{"compound": "4H-SiC", "space_group": "P63mc", "system": "C on Si's site next to interstitial C, 4H polytype, charge +1, spin 1/2, on the quasi-cubic site of Si, about Cs symmetry, nucleus: Si with 4 C at 1.86 to 1.89 Å, 2.6 Å from the atom with the most spin, mean of 2 alike", "method": "DFT-HSE06", "remark": "the isotropic part lacks core polarization", "weakest principal silicon-29 hyperfine coupling [MHz]": -49.9, "²⁹Si hyperfine parameter A2 (principal values ordered by magnitude) [MHz]": -50.5, "largest-magnitude principal component of A(²⁹Si) [MHz]": -59.0}